First-principles data

| crystal | symmetry | case | method | strain energy [meV per atom] | half-trace of the in-plane stress tensor (compression negative) [GPa] |
|---|---|---|---|---|---|
| LiScS2 | R-3m, no. 166 | (0001)-plane biaxial strain: -3%, cell clamped out of plane | PBE+D3(BJ)-ATM | 18.18 | -6.034 |